Simulation summary

## rhombohedral CoTlF6 in No. 148
PET-OMat-S (machine-learned potential) results
cell volume per atom: 13.6 Å^3/atom